Crystal & Symmetry & System & Method & Remark & Result \\
\hline
indium tin bismuth antimonide In4Sn4BiSb3 & P-43m, cubic & - & rMS-RPBEl & doubtful: the cell and its end members may not have kept one structure & energy of mixing from InSnBi and InSnSb in the F-43m structure 0.064 meV/atom \\
ZnInNO(010) surface & Pmc21, orthorhombic & 17.4 Å thin film & HISS+SOC & - & calculated smallest direct gap 1.850 eV \\
Ba-Cu-Zn-Sn compound Ba2CuZn3Sn4 & P-4m2, tetragonal & - & DFT (r2SCAN) & - & lattice constant a 4.710 Å; lattice constant c 11.28 Å \\
nickel vanadium fluoride NiV2F12 & P-1, triclinic & 2D form, 1-layer & DFT (r2SCAN) & doubtful: it includes the strain energy of another functional's geometry & energy of formation -2.81 eV per atom \\
Rh-Pd compound Rh3Pd & P4/mmm, tetragonal & - & mBEEF & - & density of states within about 0.4 eV of the Fermi level 1.372 states/eV per atom \\
HgZn3SeTe3 & Amm2, orthorhombic & substitutional Al on the Zn site (AlZn) (next to 1 Se and 3 Te), substitution level 1/12 & hybrid DFT (HSE06) & doubtful: it includes the strain energy of another functional's geometry & substitution energy 1.03 eV \\
Y-Hg compound YHg3 & P63/mmc, hexagonal & substitutional Ag on the Hg site (AgHg), substitution level 1/18 & HISS & - & density of states within about 0.4 eV of the Fermi level 0.417 states/eV per atom \\
La-Co-Ga-Sn compound La3CoGa3Sn2 & P-62m, hexagonal & (10-10) facet, 6.4 Å thin film & DFT (PBEsol) & - & surface energy 0.83 J/m² \\
CdZnO2 & Cmc21 & (010) surface, 12.6 Å film & BEEF-vdW & - & electron affinity 5.44 eV \\
SrN & C2/m & - & BEEF-vdW & - & density of states within about 0.4 eV of the Fermi level 0.483 states/eV per atom \\
Hf8C4N3 & C2/m & - & HSE12 & - & density of states within about 0.4 eV of the Fermi level 0.185 states/eV per atom \\
MgS2 & R-3m & (11-20) surface, 7.9 Å film & PET-OMAD-S (machine-learned potential) & - & surface energy 0.63 J/m² \\
lanthanum rhodium silicide La2RhSi3 & P6/mmm, hexagonal & substitutional Ge on the Si site (GeSi), substitution level 1/12 & DFT (PBEsol) & - & substitution energy 0.09 eV \\
Ba4TeSeH4 & Cmmm, orthorhombic & - & DFT (r2SCAN) & - & mean electron mass 0.49 electron masses \\
barium hexafluoroplumbate(IV) (BaPbF6) & R-3, rhombohedral & (11-20) facet, 3.7 Å thin film & DFT (PBEsol) & - & electron affinity 5.47 eV \\
Ca3PBrCl2 & P4/mmm, tetragonal & - & DFT (PBEsol) & - & bulk modulus 42 GPa \\
V2Nb2C3Si & P3m1, trigonal & - & TM & doubtful: it includes the strain energy of another functional's geometry & energy of formation -0.60 eV per atom \\
cubic Laves phase NbCr2 & - & substitutional Pb on the Nb site (PbNb), substitution level 1/8 & LAK & doubtful: it includes the strain energy of another functional's geometry & substitution energy 1.96 eV \\
MoNiB2 & P21/m & (010) surface, 12.1 Å film & DFT (r2SCAN) & - & mean distance to the nearest neighbour 1.958 Å; distance between the film's outermost nuclei 10.79 Å; shortest distance between two atoms 1.700 Å \\
rocksalt zirconium mononitride & - & neutral N vacancy (VN), supercell of 32 atoms, under nitrogen-rich conditions & MACE-MPA-0 (machine-learned potential) & - & defect formation energy 2.98 eV \\
Cu-Ag compound CuAg & Pmma, orthorhombic & - & DFT (PBEsol) & - & volume 14.1 Å³ per atom \\
Au5In2Sb2 & P-3m1 & (11-20) surface, 6.1 Å film & DFT (PBEsol) & - & density of states within about 0.2 eV of the Fermi level 0.400 states/eV per atom \\
yttrium hafnium nitride YHf2N3 & - & film with its surfaces parallel to the (11-20) planes, around 10 Å in thickness, indices relative to the ordered structure's axes, outermost Y exchanged for Sc & hybrid DFT (HSE06) & - & density of states within about 0.2 eV of the Fermi level 0.375 states/eV per atom \\
Hf3Zr4CN6 & P1 & neutral Zr vacancy (site 1 of 4), 28-atom cell & hybrid DFT (HSE06) & - & density of states within about 0.4 eV of the Fermi level 0.212 states/eV per atom \\